First-principles data

Ga5AsSe4 (Immm, No. 71) was studied in MACE-MPA-0 (machine-learned potential), where its volume equals 20.9 Å3/atom.
Within PBEsol, Fe4PdPtB4 (P4/m) (spins ferromagnetic) is found to have a volume of 9.4 Å3/atom.
ordered Si0.5Sn0.5 (P63mc, No. 186) (+1% (0001) biaxial strain) was studied in WC, where its volume equals 27.8 Å3/atom.
Within HSE06+D3, YAlCl6 (C2, No. 5) (-2% (001) biaxial strain) is found to have an a of 6.313 Å, a cell length b of 10.94 Å, a cell parameter along the c axis of 6.442 Å, a theoretical density of 2.599 g/cm^3, a ⟨d_NN⟩ of 2.362 Å and a distance from chlorine to the closest atom in its first coordination shell of 2.318 Å.